crystal; space group; system; method; remark; result
monoclinic Cs2Ge3Te5; C2/m; -; DFT (r2SCAN); -; calculated energy of the lowest unoccupied state relative to the highest occupied state 0.065 eV
orthorhombic Cu2LiKBr4; I222; (001) facet, 8.3 Å thick film; PBEsol+D3(BJ); doubtful: it includes the strain energy of another functional's geometry; surface energy γ 0.24 J/m^2